In diffusion along the coincidence interface of Rh(111) with Ti-terminated TiN(111), matched at 16:13 surface cells, rotated by 13.9°, TiN strained by -0.4% and -0.4%
functional: RPBE
remark: the same calculation in r2SCAN missed its lab check; an idealized interface; metastable, as the host can rebuild around the defect
energy of the In_Rh–v_Rh pair above the most favourable In configuration there: 1.15 eV